Calculated properties

At the MS1 level, a neutral In-on-La antisite in LaYInGa [P4mm] (32-atom cell) shows a near-Fermi-level density of states (DOS, window half-width ≈ 0.4 eV) of 0.597 states/eV per atom.
At the DFT-HSE06 level, Ba2Rh3IrSn4 [P-4m2] shows a near-Fermi-level density of states (DOS, window half-width ≈ 0.4 eV) of 0.483 states/eV per atom.
At the DFT (LDA) level, ZrNbN2 [P6_3mc] shows a near-Fermi-level density of states (DOS, window half-width ≈ 0.4 eV) of 0.374 states/eV per atom.
According to DFT-PBEsol, Fe substituting for Ni in Y2IrNi [P4/mmm] (1 in 8) has a near-Fermi-level density of states (DOS, window half-width ≈ 0.4 eV) of 0.595 states/eV per atom, a spin polarisation in the vicinity of the Fermi level of -11.55 % and a largest atomic spin magnetic moment of 1.395 μB.